| compound | system | theory | remark | stable charge from the valence band maximum to the conduction band minimum of In₀.₅Ga₀.₅As [e] |
|---|---|---|---|---|
| V_As near the Al₂O₃/As-terminated In₀.₅Ga₀.₅As(001) interface | IF 1, upper As-terminated (001) In₀.₅Ga₀.₅As face against Al₂O₃, depth 3.8 Å in In₀.₅Ga₀.₅As, NN: 2 Ga, 2 In | r2SCAN | one site in one model; shallow levels aren't counted; includes a wider rearrangement of the stack | 1 |